Calculated properties

| Compound | Symmetry | System | Functional | Remark | Specific surface energy [J/m²] |
|---|---|---|---|---|---|
| Ti3Zn2N | P4132 | (001) surface, 6.8 Å film | DFT-r2SCAN | - | 2.25 |
| LaNbMnGe2 | I-4m2 | (100) surface, 8.1 Å film | DFT-r2SCAN | doubtful: it includes the strain energy of another functional's geometry | 1.71 |
| Ni₄Pt₂Co | R3m | (112̄0) surface plane, t_film = 6.5 Å | r2SCAN+rVV10 | doubtful: it includes the strain energy of another functional's geometry | 2.42 |
| Ba2SnBi2 | Immm | (001) surface, 15.3 Å film | mBEEF | doubtful: it includes the strain energy of another functional's geometry | 0.64 |
| Cu₂Ca₂AsSb | P6̄m2 | (112̄0) surface plane, t_film = 4.3 Å | MACE-MPA-0 (machine-learned potential) | - | 0.84 |
| Rb4OBr2 | I4/mmm | (001) surface, 8.5 Å film | WC | doubtful: it includes the strain energy of another functional's geometry | 0.08 |
| Au₆PdMg | I4/mmm | (100) surface plane, t_film = 8.0 Å | DFT-r2SCAN | - | 1.20 |
| Cu₄YP₂ | P4₂/mnm | (001) surface plane, t_film = 5.6 Å | HISS | doubtful: it includes the strain energy of another functional's geometry | 1.32 |
| AgPt₄ | I4/m | (100) surface plane, t_film = 9.4 Å | r2SCAN+rVV10 | - | 2.38 |
| Cs₂N₃Br | P4/mbm | (100) surface plane, t_film = 6.3 Å | DFT-PBEsol | - | 0.15 |
| Al₃Ga₂As₃Sb₂ | I4̄m2 | (100) surface plane, t_film = 6.2 Å | PET-MAD-S 1.6 (machine-learned potential) | - | 0.71 |
| KFeAs | P4/nmm | (100) surface, 9.6 Å film | DFT-PBEsol | - | 0.61 |
| AlTi₂N | P6₃/mmc | (101̄0) surface plane, t_film = 7.7 Å | DFT (LDA) | doubtful: it includes the strain energy of another functional's geometry | 2.94 |
| BiInPd₂Ti₂ | I4̄2d | (110) surface plane, t_film = 6.6 Å | DFT-r2SCAN | - | 1.51 |
| Fe₂MoV | P4/mmm | (110) surface plane, t_film = 3.9 Å | BLYP+SOC | doubtful: it includes the strain energy of another functional's geometry | 1.89 |
| SnInAg | R3m | (112̄0) surface plane, t_film = 5.0 Å | DFT-PBEsol | - | 0.53 |
| Al₈Ag | I4/mmm | (100) surface plane, t_film = 12.8 Å | DFT-HSE06 | doubtful: it includes the strain energy of another functional's geometry | 1.08 |
| ordered PtGe₀.₅Sn₀.₅ | Pmmn | (100) surface plane, t_film = 4.0 Å | PET-OMAD-S (machine-learned potential) | - | 0.87 |
| Mo4BSi | P4/mcc | (101) surface, 7.4 Å film | r2SCAN+SOC | doubtful: it includes the strain energy of another functional's geometry | 2.67 |
| lanthanum titanium trioxide (LaTiO₃) | C2/m | (001) surface plane, t_film = 11.7 Å | MACE-MPA-0 (machine-learned potential) | - | 0.89 |
| BaYCuSe3 | P21/m | (010) surface, 6.1 Å film | HISS | doubtful: it includes the strain energy of another functional's geometry | 0.78 |
| Al₃CoRu₂ | P4/nmm | (100) surface plane, t_film = 6.2 Å | DFT-PBEsol | - | 2.52 |
| ZrHf₄C₂N₃ | C2/m | (100) surface plane, t_film = 14.0 Å | DFT-r2SCAN | - | 2.91 |
| Ir₂V | I4₁/amd | (001) surface plane, t_film = 5.8 Å | DFT-r2SCAN | - | 3.53 |